Task: estimate the optB88-vdW on rev-vdW-DF2 geometries result for an ordered monolayer of the carboxylic acid C12H25NO2 (R-COOH → RCOO* + ½ H2, R = 11-aminoundecyl) on bare W(110) (3.54 molecules per nm², 1 per cell) (remark: not checked against measurements; noisy by about 0.05 eV).
Answer: Φ$_{bare}$ 5.06 eV

Q: What does r2SCAN+rVV10 + spin-orbit coupling give for Ta on Se's site in free-standing monolayer 2H-WSe2 (remark: such values missed their lab check)?
A: The (1+/0) level relative to the valence band maximum is 0.67 eV, the (1+/0) level's depth below the conduction band minimum is 0.74 eV, the vacuum-referenced (+1/0) charge transition level is -4.42 eV, the (0/1-) level relative to the valence band maximum is 1.43 eV, the (0/1-) level's depth below the conduction band minimum is -0.02 eV and the vacuum-referenced (0/-1) charge transition level is -3.66 eV.

Q: What does rev-vdW-DF2 give for the band of the symmetric Ru-C stretch of CH bonded to two C and Ru (mixed with the skeletal bend at Ru bonded to seven C and O; one mode per cell) at the reacting site before the step O-Ru(C5H5)(CO)2* + H2O → O-Ru(OH)(CO)2* + CpH (earlier: RuCpEt(CO)2 binds at O-H and loses Et as C2H6) on alpha-cristobalite SiO$_2$ (101) surface carrying 4.9 × 10¹⁴ single silanols/cm² (slab model with a cell area of 1.6 nm²)?
A: The average interatomic distance in the bonds that stretch is 2.293 angstrom.

Q: What does rev-vdW-DF2 on r2SCAN+rVV10 geometries give for the reaction In-O + CH3OH → In-OCH3 + H-O of one molecule with one In-O bond in In$_2$O$_3$ in non-crystalline form (one representative scissile bond (2.16 Å), attacked In centre bound to 6 O, leaving-group O bound to 4 In at 100°, 110° and 127° to the scissile bond) (remark: the same calculation in r2SCAN+rVV10 missed its lab check on reaction energies; a learned potential made the glass; other bonds change too; the search is unsure in glasses with a metal; the molecule falls apart with no barrier; includes a lasting rearrangement of the glass)?
A: The energy of the product minus that of the free molecule plus the empty glass is 3.72 eV.

Task: estimate the r2SCAN on HSE06 geometries result for the $\mathrm{Ge_{Zr}}$–$\mathrm{C_{O}}$ complex in baddeleyite (ZrO$_2$) (charge +1, spin 1/2, on the O site with 4 Zr at a mean 2.21 Å, about C1 symmetry, nucleus: O with 3 Zr at 2.09 to 2.22 Å, 2.83 Å from the atom with the most spin) (remark: this charge is never the stable one; in a test radical the isotropic part was over 25% off the all-electron value).
Answer: ¹⁷O hyperfine coupling (A$_{xx}$ + A$_{yy}$ + A$_{zz}$)/3 -5.83 MHz and A$_{dip}$(¹⁷O) (A∥ = A$_{iso}$ + 2A_dip) -1.54 MHz

Task: estimate the rev-vdW-DF2 result for substitutional Ga on the Sn site in a freestanding puckered SnSe monolayer (remark: not checked against measurements).
Answer: E$_f$ (q = 0) vs. solid Ga and α-Sn 0.54 eV

Task: estimate the HSE06 at r2SCAN's lattice result for the $\mathrm{Si_{Al}}$–$\mathrm{C_{N}}$ complex in w-AlN (defect charge 0, Cs point symmetry).
Answer: bond length r(Si–C) in the defect centre 1.781 angstrom

Task: estimate the HSE06 result for the $\mathrm{N_{O}}$–$\mathrm{N_{O}}$ complex in theta-Al$_2$O$_3$ (charge +1, spin 1/2, on the O site with 3 Al at a mean 1.79 Å and the O site with 3 Al at a mean 1.79 Å, about C2h symmetry, nucleus: O with 3 Al at 1.76 to 1.88 Å, 2.96 Å from the atom with the most spin, mean of 4 alike) (remark: this charge is never the stable one).
Answer: ¹⁷O hyperfine coupling (A$_{xx}$ + A$_{yy}$ + A$_{zz}$)/3 -0.63 MHz, A$_{dip}$(¹⁷O) (A∥ = A$_{iso}$ + 2A_dip) -1.29 MHz, nuclear quadrupole coupling constant of ¹⁷O 2.76 MHz, nuclear quadrupole coupling asymmetry η 0.24, spin-up minus spin-down electron count in the atom's Voronoi cell 0.007 electrons and integrated p spin density inside the atomic PAW sphere 0.005 electrons

Task: estimate the HSE06 ΔSCF on r2SCAN+rVV10 geometries result for a surface Si atom (bonded to H, Si and 2 Ge; 1.6 Å below the adsorbate-free surface's top heavy atom) beside reacted SiHMe3 (split into C3H10OSi (with OH from the slab, with no bond to the surface) and H (on Si)) on Si0.5Ge0.5(100), with OH on each dimer's Si and H on its Ge, on alternate sides of the row (coverage 0.82 per nm²) (remark: its lab check passed, but had no case like this; one random arrangement of the alloy; other products may be lower).
Answer: binding energy E$_b$ of the silicon 2p3/2 level with respect to the vacuum level of the surface without adsorbates (calibrated to one measured line) 103.89 eV and Si 2p3/2 binding energy shift relative to the substrate peak 0.16 eV

Q: What does r2SCAN+rVV10//rev-vdW-DF2 give for H–H bond breaking (H$_2$* → 2 H*) on Ir(211) at an acac precoverage of 2.2 per nm² (1.82 nm² cell, acac: acetylacetonate) (remark: not checked against measurements; it may split as it lands)?
A: The Δ$_r$E for separately adsorbed species is -1.16 eV.

Q: What does HSE06 give for the $\mathrm{Ir_{La}}$ defect in A-La$_2$O$_3$ (remark: this charge state isn't settled)?
A: The d$_{NN}$(Ir–O) at q = +1 is 1.88 angstrom, the off-center displacement of Ir (charge state +1) is 1.01 angstrom, the d$_{NN}$(Ir–O) at q = 0 is 1.87 angstrom, the off-center displacement of Ir (charge state 0) is 1.09 angstrom, the d$_{NN}$(Ir–O) at q = -1 is 1.97 angstrom and the off-center displacement of Ir (charge state -1) is 1.20 angstrom.

Task: estimate the r²SCAN result for a Ga atom (bonded to 4 O; 3.74 Å from the defect) at an O vacancy holding one H (charge -1; as H on metal; the missing O was bonded to 1 Ga and 2 Zn; nearest metals Zn at 1.6 Å, Ga at 1.6 Å, Zn at 2.6 Å, Zn at 2.7 Å and Zn at 3.4 Å) in a-In–Ga–Zn–O with cation ratio In:Ga:Zn = 2:1:1 (remark: such values missed their lab check; a learned potential made the glass; it may ionize in a larger cell; metals trap two of the electrons, and in HSE06 such forms are almost never as stable as charge +1).
Answer: ⁷¹Ga quadrupolar coupling constant C_Q -9.0 MHz and asymmetry parameter of the nuclear quadrupole interaction 0.46

Q: What does rev-vdW-DF2 give for the reaction AlH3Cl* + ZrCl3* → ZrHCl3* + AlH2Cl* on Al-terminated D023-ZrAl3(110) (remark: this method puts whole depositions too far uphill)?
A: The Δ$_r$E for separately adsorbed species is -0.83 eV.

Q: What does LAK on r2SCAN geometries give for an O atom (bonded to 2 Ga; 3.94 Å from the defect) at interstitial H (charge +1; as a hydroxyl; nearest metals Zn at 2.3 Å, Zn at 2.4 Å, Ga at 2.4 Å, Ga at 2.5 Å and In at 3.0 Å) in a-In–Ga–Zn–O with cation ratio In:Ga:Zn = 2:3:1 (remark: such values missed their lab check; a learned potential made the glass)?
A: The ¹⁷O quadrupole coupling C_Q (eQV_zz/h) is -4.43 MHz.

Q: What does HSE06 give for Ta on Hf's site next to interstitial N in monoclinic HfO2 (P21/c) (charge +1, spin 1/2, about C1 symmetry, nucleus: O with 2 Hf at 2.07 Å and 1 Ta at 2.09 Å, 2.61 Å from the atom with the most spin) (remark: this charge is never the stable one)?
A: The ¹⁷O hyperfine coupling (A$_{xx}$ + A$_{yy}$ + A$_{zz}$)/3 is -7.86 MHz, the A$_{dip}$(¹⁷O) (A∥ = A$_{iso}$ + 2A_dip) is -4.52 MHz, the spin-up minus spin-down electron count in the atom's Voronoi cell is 0.025 electrons, the s-projected spin magnetization within the atom's PAW sphere is 0.001 electrons and the integrated p spin density inside the atomic PAW sphere is 0.021 electrons.

Task: estimate the transition-state theory on r2SCAN+rVV10 with PBEsol's prefactor result for a stepped Nb(110) surface with a single Ag adatom at a close-packed step (remark: this method missed its lab check on barriers; the program warned about an electronic state; the slab's magnetism may be an artefact; the prefactor is assumed, and may be tenfold off).
Answer: push-out rate per path for descending the step at 25 °C 4e-05 s⁻¹, push-out rate per path for descending the step at 100 °C 0.080 s⁻¹, push-out rate per path for descending the step at 250 °C 460 s⁻¹ and push-out rate per path for descending the step at 400 °C 56000 s⁻¹

Task: estimate the HSE06 (partly with r2SCAN force constants) + T-matrix and Boltzmann transport result for the $\mathrm{Na_{C}}$ defect in 4H-SiC (4H, hexagonal C site, q=+2, 1 unpaired e⁻, Na in a vacancy–interstitial-like position, free-carrier scattering neglected, orientation average) (remark: the same calculation in r2SCAN missed its lab check on dopants that give free carriers; the defect's scattering is probably a little low; leaves out scattering by the defect's spin or reorientation; may not be converged in the phonon mesh; from a small supercell, whose images affect the defect strongly; rough, as a distortion around the defect is nearly unstable).
Answer: defect density required to reduce the lattice thermal conductivity by 10% at 300 K 2.2e+18 cm⁻³ and defect density required to reduce the lattice thermal conductivity by 50% at 300 K 3.1e+19 cm⁻³

Task: estimate the r²SCAN result for an O-vacancy–2F complex near the interface of an orthorhombic Hf$_{0.5}$Zr$_{0.5}$O$_2$(100) layer on amorphous Al$_2$O$_3$ (d$_{int}$ = 0.0 Å (in a-Al$_2$O$_3$, from interface #1)) (remark: one site in one model; a lower structure may be missing; not checked against measurements).
Answer: reaction energy of passivation, atoms exchanged with F$_2$ molecules (negative if exothermic), E$_F$ at gap center of orthorhombic Hf$_{0.5}$Zr$_{0.5}$O$_2$ -7.70 eV and passivation reaction energy (negative if exothermic) from 2 HF, releasing H2 (Fermi level at mid-gap of orthorhombic Hf0.5Zr0.5O2) -2.07 eV

Task: estimate the harmonic transition-state theory on rev-vdW-DF2 result for the reaction Ru(CH2CHCHCH2)(PhEt)* → Ru(CH2CHCHCH2)* + PhEt* on Ru(0001) precovered with 1.3 PhEt per nm² (1.59 nm² cell, PhEt: ethylbenzene) (remark: this method missed its lab check on clean surfaces' barriers; an adsorbate's ring lies on the surface, and has nearly left its metal; an earlier saddle may be higher; may be too fast, as any rise to the separated fragments isn't counted).
Answer: 200 °C forward rate constant, log10(k/s⁻¹) 11.8, 300 °C forward rate constant, log10(k/s⁻¹) 12.0 and 400 °C forward rate constant, log10(k/s⁻¹) 12.1

Q: What does B2GP-PLYP-D3(BJ)//ωB97X-D3(BJ) give for the gas-phase dissociation LaH(iPr)2 → La(iPr)2 + H (remark: not checked against measurements)?
A: The 0 K bond dissociation energy is 2.88 eV.

Task: estimate the PBEsol ΔSCF on r2SCAN+rVV10 geometries result for a C atom (in C13H17HfO; bonded to 3 H and C; one of 2 alike) of reacted Hf(MeCp)2Me(OMe) (split into C13H17HfO (on O) and CH3 (on Cu)) on clean Cu$_2$O(111) (adsorbed at an areal density of 0.81/nm²) (remark: not checked against measurements; another termination may be more stable; the surface is metastable, as it has a lower form; includes a rearrangement of the slab; other products may be lower).
Answer: core-level C 1s binding-energy shift (relative to C bonded to 3 H and C in gaseous Hf(MeCp)2Me(OMe)) -0.41 eV

Q: What does HSE06 (partly with r2SCAN force constants) + T-matrix give for the $\mathrm{P_{B}}$ defect in BN (No. 216) (charge state +1, 1 unpaired electron) (remark: not checked against measurements; the defect's scattering is probably a little low; a charged defect's resonance can depend on the cell's size; leaves out scattering by the defect's spin or reorientation)?
A: The lowest frequency of resonant phonon scattering, identified from phase shifts, sharp or broad is 13 THz.

Q: What does rev-vdW-DF2 give for a layer of C atoms on the Al/Cu-terminated (001) facet of η2-CuAl (lattice axes ordered b < c < a) (periodic surface cell of 1.23 square nanometres) (remark: not checked against measurements; the surface itself rearranges; lies above a mixture of thinner and denser layers in rev-vdW-DF2)?
A: The mean formation energy per adsorbate at 2.4 per nm², against CH$_4$(g) and H$_2$(g) is 2.41 eV, the mean formation energy per adsorbate at 4.1 per nm², against CH$_4$(g) and H$_2$(g) is 2.41 eV, the mean formation energy per adsorbate at 6.5 per nm², against CH$_4$(g) and H$_2$(g) is 2.38 eV and the mean formation energy per adsorbate at 8.9 per nm², against CH$_4$(g) and H$_2$(g) is 2.42 eV.

Q: What does r2SCAN ΔSCF on r2SCAN+rVV10 geometries give for a C atom (in C2H6N; bonded to 3 H and N; one of 2 alike) of reacted ZrCp(NMe2)3 (split into C9H17FN2Zr (with F from the slab, on F) and C2H6N (on Si)) on (2×1)-reconstructed Si(100) surface with each dimer atom capped by one F (adsorbed at an areal density of 0.85/nm²) (remark: not checked against measurements; other products may be lower)?
A: The carbon 1s binding energy minus that of carbon bonded to 3 hydrogen atoms and one nitrogen atom in gaseous ZrCp(NMe2)3 is 0.21 eV, the initial-state part of the C 1s shift (relative to C bonded to 3 H and N in gaseous ZrCp(NMe2)3) is 1.52 eV and the ΔE$_{FS}$(C 1s) relative to C bonded to 3 H and N in gaseous CpZr(NMe2)3 is -1.31 eV.

Q: What does RPBE ΔSCF on r2SCAN+rVV10 geometries give for a C atom (bonded to O and Co) of intact adsorbed Co(CO)3(NO) on bare Mo(110) slab (adsorbed at an areal density of 0.89/nm²) (remark: its lab check passed, but had no case like this)?
A: The binding energy of the C 1s photoemission line (zero at the Fermi level, calibrated using one measured line) is 285.69 eV.

Task: estimate the rev-vdW-DF2 result for solid Cr(C6H6FN)(CO)3 (C6H6FN has SMILES Nc1ccc(F)cc1) (molecular crystal, space group Pnma, 4 formula units per primitive cell) (remark: this method missed its lab check on differences between like compounds).
Answer: change in zero-point vibrational energy (ZPVE) upon sublimation -5.2 kJ/mol

Task: estimate the HSE06 result for a near-interfacial O_i defect in a heterostructure of a-Al$_2$O$_3$ on bixbyite In$_2$O$_3$(001) (0.0 Å into the amorphous Al2O3 from interface 2, bonded to 1 Al + 1 In + 1 O at charge +2, bonded to 4 In at charge -2) (remark: one site in one model; a metastable level; the defect moves or rebonds away from this site; its depth differs with its charge; this method missed its lab check).
Answer: ε(-1/-2) − E$_{VBM}$ of bixbyite In$_2$O$_3$ 2.16 eV, transition level below conduction band of bixbyite In2O3 (-1/-2) 0.44 eV, ε(-1/-2) − E$_{VBM}$, a-Al$_2$O$_3$ 1.70 eV and (-1/-2) charge transition level below the CBM of amorphous Al$_2$O$_3$ 3.74 eV

Q: What does TASK give for interstitial H near the GeO$_2$/Ge(110) interface (d = 7.7 Å into Ge from interface 1, 2-fold Ge coordination for q = +1, 1-fold for q = -1) (remark: one site in one model; shallow levels aren't counted; its depth differs with its charge)?
A: The equilibrium trap charge state with E$_F$ at E$_v$ of Ge is 1 e and the stable charge state at the Ge CBM is -1 e.

Q: What does ωB97M-V/C-PCM//B3LYP-D4 give for the aqueous MoO$_2$(OH)-OMoO$_2$OH + HF reaction (Mo–O cleavage, MoO$_3$ cluster model) (6 additional explicit waters, etchant concentration 1 mol/L, via initial coordination of the entering group to the metal) (remark: this method missed its lab check; includes the metal's uptake of water; the metal may hold too few waters; forms with a further bridge, which can be much lower, were left out)?
A: The ΔG$_{RC}$ relative to isolated reactants (T = 25 °C) is -22.2 kJ/mol, the ΔG‡(TS1) vs. separated reactants (Mo–F formation + H transfer, 25 °C) is -19.1 kJ/mol, the free energy of intermediate 1 (bond not yet cleaved, new ligand other than water bound to the metal) at 25 °C with respect to the separated reactants is -63.5 kJ/mol, the Gibbs free energy of the second transition state (H transfer) relative to the separated reactants at 25 °C is -7.7 kJ/mol, the Gibbs free energy of the second intermediate (bond intact, new non-water ligand on the metal) relative to the separated reactants at 25 °C is -29.8 kJ/mol and the G(TS3, Mo-O breaking) − ΣG(isolated reactants) at 25 °C is -0.7 kJ/mol.

Task: estimate the HSE06 on r2SCAN geometries result for an O atom (bonded to 2 In and 2 Zn; 3.47 Å from the defect) at an O vacancy holding one H (charge -1; as H on metal; the missing O was bonded to 3 In and 1 Zn; nearest metals In at 1.6 Å, In at 2.0 Å, Zn at 2.3 Å, In at 2.7 Å and In at 3.6 Å) in amorphous indium-zinc oxide (1:3 In:Zn) (remark: such values missed their lab check; a learned potential made the glass; it may ionize in a larger cell; metals trap two of the electrons, and in HSE06 such forms are almost never as stable as charge +1).
Answer: ¹⁷O quadrupole coupling C_Q (eQV_zz/h) 1.66 MHz

Task: estimate the r2SCAN+rVV10 result for an isolated In adatom on the clean p(2×2) buckled-dimer Ge(100) surface (not reacted with the substrate) (remark: this method missed its lab check).
Answer: energy released on adsorbing a free atom from vacuum (positive if exothermic) 2.53 eV

Q: What does r²SCAN give for tantalum-doped GeO$_2$ in the rutile (P42/mnm) structure (Ta on 2.08% of Ge sites, 7.5×10²⁰ Ta atoms per cm³) (neutral dopants in a periodic supercell, undoped r2SCAN lattice parameters, without SOC) (remark: not checked against measurements; dopant states pin the Fermi level, so the carrier count is an estimate)?
A: The magnetic moment per impurity atom is 0.85 μ_B, the local magnetic moment of Ta is 0.59 μ_B and the magnetic moment on the ligands of Ta is -0.05 μ_B.